| compound | symmetry | system | functional | remark | result | measured |
|---|---|---|---|---|---|---|
| Hf1 O6 Zr2 | #164 | - | HSE | - | computed minimum direct band gap 5.330 eV | - |
| Ir1 Sn2 | #225 | (110) biaxial strain, ε = +1.5% | HSE12s | - | computed band gap 0.0 eV | unstrained Ir1 Sn2 (Fm-3m): band gap 0 eV (a metal, no gap) |
| Ca1 Cu1 Fe1 Ge2 | #119 | (001) biaxial strain, ε = -1.2% | MN15-L | not the ground state | magnetic moment 0.6 Bohr magnetons per atom | - |
| Ge1 Lu1 N1 O2 | #74 | - | DFT-LDA | - | computed minimum direct band gap 1.507 eV | - |
| MgMnSi | P4/nmm | +2.4% uniaxial strain along [001] | r²SCAN | doubtful | V/N 16 Å3/atom | - |
| Au2 Cd3 Sc2 | #12 | - | r²SCAN | - | electronic density of states near the Fermi level (within about 0.2 eV) 0.434 states/eV per atom | - |
| Al1 Cd2 O4 | #139 | - | GGA-PBEsol | - | V/N 11 Å3/atom | - |
| TlVF8 | Amm2 | +1% uniaxial strain along [001] | GGA-PBEsol | - | me* 0.50 m₀ | - |